[MS0] Nb5Se4 (I4/m), (001) surface, 5.1 Å film (remark: doubtful: it includes the strain energy of another functional's geometry): γ_surf = 1.3 J m⁻²
[DFT (r2SCAN)] pyrite-type magnesium ditelluride, (110) facet, 9.9-Å-thick slab: γ_surf = 0.5 J m⁻²
[DFT (PBEsol)] tetragonal Nb₂Cu intermetallic (I4/mcm), (101) facet, 3.8-Å-thick slab: γ_surf = 2.4 J m⁻²
[PBEsol+D3(BJ)] orthorhombic SrMgSn intermetallic (Pnma), (001) facet, 8.7-Å-thick slab (remark: doubtful: it includes the strain energy of another functional's geometry): γ_surf = 1.1 J m⁻²
[hybrid DFT (HSE06)] tetragonal Ag₅Cu intermetallic (P4/mmm), (110) facet, 4.0-Å-thick slab (remark: doubtful: it includes the strain energy of another functional's geometry): γ_surf = 0.9 J m⁻²
[DFT (PBEsol)] zinc metasilicate ilmenite, (112̄0) facet, 7.1-Å-thick slab: γ_surf = 1.2 J m⁻²
[PET-MAD-S 1.6 (machine-learned potential)] tetragonal Ta₄Nb₅Rh intermetallic (P4/mmm), (110) facet, 9.2-Å-thick slab: γ_surf = 2.3 J m⁻²
[DFT (PBEsol)] tetragonal Ta₃VW₄ intermetallic (P4/mmm), (110) facet, 4.5-Å-thick slab: γ_surf = 3.1 J m⁻²
[r2SCAN+rVV10] BaPdO3 (P63mc), (11-20) surface, 11.3 Å film: γ_surf = 0.9 J m⁻²
[DFT (r2SCAN)] orthorhombic Sr₃Mg₂Au₃Sn intermetallic (Amm2), (010) facet, 6.7-Å-thick slab: γ_surf = 0.8 J m⁻²
[DFT (PBEsol)] Hf5MoRu4 (P4/mmm), (101) surface, 12.6 Å film: γ_surf = 3.0 J m⁻²
[DFT (PBEsol)] Mg3Sc4Ru (P4/mmm), (110) surface, 11.4 Å film: γ_surf = 1.3 J m⁻²